First-principles data

When a (100) slab of silver indium sulfide [Pmn2₁, No. 31] (film 6.2 angstroms in thickness) is calculated with HSE06, the electron affinity is 4.1 eV.
When La2BiSn3O6Br3 [Cm] is calculated with HSE06, the computed band gap is 2.9 eV.
We ran vdW-DF-cx on a neutral O vacancy (site 6 of 12) in PbBi3Fe3TiO12 [P1] (40-atom cell) (remark: not the ground state) and found that its net spin moment of the cell is 28 μB and its largest spin moment on one atom is 3.909 μB.
When MgAgInSeS2 [Cm] is calculated with r2SCAN, the mean distance from Se to its 4 nearest neighbours is 2.593 Å and the mean distance from S to its 4 nearest neighbours is 2.507 Å.
When NbNi intermetallic [P4/mmm, No. 123] is calculated with PBEsol, the energy of formation is -0.2 eV per atom. As measured, NbNi (phase not stated) has a formation enthalpy of -45.2 kJ/mol.
We ran rVV10 on a substitutional silicon impurity at the gallium site in ordered Ga₀.₅Al₀.₅Te [P6̄m2, No. 187] (1-in-8 replacement) and found that its substitution energy is 1.4 eV.
We ran PBEsol on Ti₃CoPd₂ intermetallic [P4/mmm, No. 123] and found that its lattice constant a is 2.799 Å, its lattice constant c is 10.88 Å, its density is 8.098 g/cm³, its mean distance to the nearest neighbour is 2.646 Å and its shortest distance between two atoms is 2.539 Å.
We ran PBEsol on a substitutional gallium impurity at the indium site in Y₄Ru₃In intermetallic [P4/mmm, No. 123] (1-in-4 replacement) and found that its substitution energy is -0.4 eV.
We ran r2SCAN+rVV10 on the (001) surface of CsAuSe3 [C2/c] (10.6 Å film) and found that its electron affinity is 3.4 eV.
When a substitutional tin impurity at the scandium site in NiAs-type scandium monotelluride (1-in-24 replacement) is calculated with PBEsol, the substitution energy is 2.8 eV.
When MnCo₄Ga₅ intermetallic [P4/mmm, No. 123] is calculated with r2SCAN, the density of states within about 0.2 eV of the Fermi level is 0.498 states/eV per atom, the spin polarisation near the Fermi level is 21.27 % and the largest spin moment on one atom is 3.286 μB.
We ran LDA (VWN)+SOC on a substitutional nitrogen impurity at the boron site in WC-type ruthenium monoboride (25% N substitution) and found that its density of states within about 0.4 eV of the Fermi level is 0.434 states/eV per atom.
When TaMo₂CN₂ [P6̄m2, No. 187] is calculated with PBEsol, the density of states within about 0.2 eV of the Fermi level is 0.319 states/eV per atom, the shear modulus (Hill average) is 245.9 GPa, the Young's modulus (Hill average) is 604.5 GPa, the elastic constant C11 is 682.7 GPa, the elastic constant C12 is 195.8 GPa and the elastic constant C13 is 187.3 GPa.
We ran PBEsol on a (110) slab of AgCu₃ intermetallic [P4/mmm, No. 123] (film 3.8 angstroms in thickness) (remark: doubtful) and found that its density of states within about 0.2 eV of the Fermi level is 0.303 states/eV per atom.
We ran WC on a (0001) slab of Mg₄Pt₃ intermetallic [R3̄m, No. 166] (film 21.2 angstroms in thickness) (remark: doubtful) and found that its density of states within about 0.2 eV of the Fermi level is 0.341 states/eV per atom.
When a (100) slab of VIr₅ intermetallic [Cmmm, No. 65] (film 5.7 angstroms in thickness) is calculated with MACE-MPA-0 (machine-learned potential), the surface energy is 3.0 J/m².
When a (112̄0) slab of yttrium gold copper silicide (Y₂AuCuSi₂) [P6̄m2, No. 187] (film 4.2 angstroms in thickness) is calculated with HSE06, the computed band gap is 0.7 eV.
When a substitutional silver impurity at the palladium site in Sc₄PdNi₃ intermetallic [R3̄m, No. 166] (1-in-4 replacement) is calculated with r2SCAN, the density of states within about 0.4 eV of the Fermi level is 0.659 states/eV per atom.
We ran PBEsol on a (001) slab of niobium silicide (NbSi) [P2₁3, No. 198] (film 5.0 angstroms in thickness) and found that its work function is 4.0 eV.
When As substituting for O in Li6CoO4 [P42/nmc] (1 in 16) is calculated with HSE06, the lattice constant c is 4.704 Å, the mean distance from the doped site to its 7 nearest neighbours is 2.441 Å and the change in volume per atom is 7.235 %.
We ran TASK on AgCuNiSn intermetallic [Ama2, No. 40] and found that its density of states within about 0.2 eV of the Fermi level is 0.359 states/eV per atom.
We ran HSE06 on a (100) slab of ZrTiSn intermetallic [I4/mmm, No. 139] (film 7.9 angstroms in thickness) and found that its computed band gap is 0.0 eV.
When In substituting for Ge (next to 6 Se) in SnGeSSe3 [P3m1] (1 in 6) is calculated with LDA, the computed gap between filled and empty levels is 0.000 eV.
We ran PBEsol on PtAu₂Sn₃ intermetallic [R3̄c, No. 167] and found that its density of states within about 0.4 eV of the Fermi level is 0.381 states/eV per atom.